Computed values

LiGaS2, (11-20) film, about 8 Å thick (on the ordered crystal's own axes) | GGA-PBEsol | ionization potential: 6.08 eV
AlBP<sub>2</sub> (P-4m2) | vdW-DF-C09 (remark: doubtful: the cell and its end members may not have kept one structure) | energy of mixing from AlP and BP in the F-43m structure: 250.9 meV/atom